First-principles data

monoclinic Ba2B6O11 in No. 6 by r2SCAN → net moment 0.00 μB per atom
CsRbO in P21/m by r2SCAN → energy of formation -1.06 eV per atom
double perovskite Ca2AlTaO6 by r2SCAN → volume 11.1 Å³ per atom
KBa2SnS4Cl in I4/mcm by PBE → energy of formation -1.55 eV per atom
rhombohedral actinium titanium oxide AcTiO3 in No. 166 by r2SCAN+U → volume 13.0 Å³ per atom
hexagonal ScAuAl intermetallic in No. 187, non-spin-polarized by r2SCAN → energy of formation -0.78 eV per atom
Hf3Ni3Sb4 in I-43d by r2SCAN+rVV10 → net moment 0.00 μB per atom
monoclinic lithium nickel aluminum oxide Li3Ni4Al3O10 in No. 6 by r2SCAN+U → volume 8.6 Å³ per atom
MnTcO3 in R32 by r2SCAN+U fit to orders → mean-field Néel temperature by the fit to orders 678 K
triclinic lithium cobalt manganese oxide Li11Co7Mn2O20 in No. 2 by r2SCAN+U → lead of parallel spins with both orders on one structure -2.4 meV per magnetic atom, change of the lead of parallel spins for each 1% more volume -0.05 meV per magnetic atom, excess volume of parallel spins over the opposed order 0.00 %, size of the moments with parallel spins over that in the opposed order 1.00
RbNaTe in P4/nmm by HSE06 → calculated band gap 2.82 eV
orthorhombic ordered Ta0.2Nb0.8B in No. 63 by PBE → energy of formation -0.81 eV per atom
orthorhombic YbP2O4Cl in No. 47 by r2SCAN → volume 21.1 Å³ per atom
hexagonal Zr5MnIn3 intermetallic in No. 193 by r2SCAN → density 7.22 g/cm³, energy above competing phases 69 meV/atom, cohesive energy 4.60 eV/atom, states at Fermi level 0.81 per eV per atom
tetragonal barium rhodium phosphide BaRh6P4 in No. 139 by r2SCAN → density 8.03 g/cm³, energy above competing phases -8 meV/atom, cohesive energy 5.35 eV/atom, states at Fermi level 0.28 per eV per atom
tetragonal LaAsS in No. 129 by r2SCAN → net moment 0.00 μB per atom
orthorhombic sodium palladium hydride Na2Pd3H8 in No. 65 by r2SCAN → net moment 0.00 μB per atom
triclinic Li11P2S9Cl3 in No. 1 by r2SCAN+rVV10 → net moment 0.00 μB per atom
CaPbP2Se6 in P21 by r2SCAN+rVV10 → density 5.12 g/cm³, energy above competing phases 2 meV/atom, cohesive energy 3.60 eV/atom
triclinic LiH2PO4·H2O in No. 1, gap: HSE06, wavelength: 589, thickness: 500 by an independent-particle absorption spectrum (r2SCAN+D4, shifted to HSE06's gap) → Abbe number 88.9
TiNbFe4 in F-43m, double counting: fixed, kelvin: 600 by PBEsol+DMFT at 600 K with a fixed double counting → magnetic ions' share of the states at the poorer edge of the gap by DMFT, taken as 0 if there is no gap or a wide band sets it 0.0 %
orthorhombic LiGaSeS in No. 33 by HSE06 → net moment 0.00 μB per atom
orthorhombic magnesium niobium nickel antimonide Mg2NbNi3Sb3 in No. 44 by r2SCAN → calculated least direct gap 0.81 eV
monoclinic SbSeI in No. 12 by diffusion Monte Carlo on cohesion (with LDA's fixed nodes, against r2SCAN+rVV10) → correction by diffusion Monte Carlo to the cohesive energy -0.21 eV per atom